Calculated properties

With optPBE-vdW, we obtain for cerium gallate in No. 62 a magnetization M of 0.20 μB/atom.